According to PBEsol, ordered Hf₀.₅Ti₀.₅In₀.₅Al₀.₅ in No. 99 has an atomic volume of 18.3 Å^3/atom.
At the PBEsol+U level, Pb4ZnS5 in I-4m2 shows an atomic volume of 30.5 Å^3/atom.
According to HSE06, LuCuGe in No. 186 has an atomic volume of 18.1 Å^3/atom.
At the PBEsol level, BiAlS₃ in No. 11 shows an ε(0) of 27.1.
At the LDA level, LuInGa₂N₄ in No. 156 shows an atomic volume of 13.3 Å^3/atom.
According to optB88-vdW, GaAl5N6 in P3m1 (-3% uniaxial strain along [0001], other dimensions held) has a theoretical minimum vertical band gap of 3.837 eV.
At the PBEsol level, In₅AlP₄As₂ in No. 156 (remark: without LO-TO splitting) shows a top zone-centre optical mode of 446 1/cm.
According to r2SCAN+SOC, Ta3Zr3CN2 in P3m1 (on the lattice of Ta3Nb3CN2) has a density of electronic states g(E) within roughly 0.2 eV on either side of the Fermi level of 0.479 states/eV per atom.
According to PBEsol, CsNS₃ in No. 160 (on the lattice of FrNS3) has a wavenumber of the lowest-lying optical phonon at the Brillouin zone centre (negative if imaginary) of 59.06 1/cm.
According to HSE06, K₂HgGeSe₄ in No. 121 has a theoretical band gap of 2.50 eV.
According to SevenNet-0 (machine-learned potential), ordered Hg₀.₅Zn₀.₅Te₀.₂₅S₀.₇₅ in No. 8 has an incompressibility of 48 GPa.
According to WC, ordered Sn₀.₂₅Ge₀.₂₅Si₀.₅O₂ in No. 71 has an atomic volume of 9.5 Å^3/atom.
At the HSE06 level, MgBeSe₂ in No. 8 shows a theoretical minimum vertical band gap of 3.916 eV.
At the PET-OMAD-S (machine-learned potential) level, AgAlSe₂ in No. 115 shows a total energy with respect to the I-42d structure of 29.87 meV/atom.
According to HISS, InGa4AlP6 in P3m1 has an incompressibility of 92 GPa.
At the AM05 level, SrO₂ in No. 63 (+2% biaxial strain in the (001) plane) shows a one-third of the trace of the high-frequency dielectric tensor of 2.765 and a n_avg (long-wavelength limit, mean over directions) of 1.663.
At the r²SCAN level, Cu2CdSnSe3S in Cm shows a wavenumber of the lowest-lying optical phonon at the Brillouin zone centre (negative if imaginary) of 50.30 1/cm.
At the r²SCAN level, K₂MgZnSTe₂ in No. 8 (on the lattice of K2ZnCdSTe2) (remark: without LO-TO splitting) shows a top zone-centre optical mode of 370 1/cm.
According to r²SCAN, Mo6B3C in Amm2 (-1.5% biaxial strain in the (001) plane) has a lattice constant a of 3.085 Å, a unit-cell parameter b of 8.302 Å, a unit-cell edge length c of 8.699 Å, a theoretical density of 9.243 g/cc, a nearest-neighbor distance averaged over all atoms of 2.234 Å and a shortest C–neighbor distance in the first coordination shell of 2.246 Å.
According to PET-OMAD-S+D3(BJ) (machine-learned potential), ordered GaTe₀.₂₅Se₀.₂₅S₀.₅ in No. 8 (+2% biaxial strain in the (100) plane, other dimensions held) (remark: without LO-TO splitting) has a top zone-centre optical mode of 327 1/cm.
At the PBEsol level, Ag₂CuAsTe₄ in No. 82 (-1% biaxial strain in the (110) plane) shows a density of electronic states g(E) within roughly 0.2 eV on either side of the Fermi level of 0.328 states/eV per atom, a ΔE vs. the undeformed cell of 1.249 meV/atom and an avg. in-plane stress (+ = tension) of -0.705 GPa.
At the HSE06@PBE level, CsLiSe in No. 129 shows a theoretical minimum vertical band gap of 3.354 eV.
According to PBEsol, SnHfO₃ in No. 160 has an atomic volume of 14.1 Å^3/atom.
At the HSE06 level, InFeF₆ in No. 2 (-1% uniaxial strain along [11-20]) (remark: doubtful: two programs disagree under PBEsol) shows a lattice constant a of 5.416 Å and a unit-cell parameter b of 5.440 Å.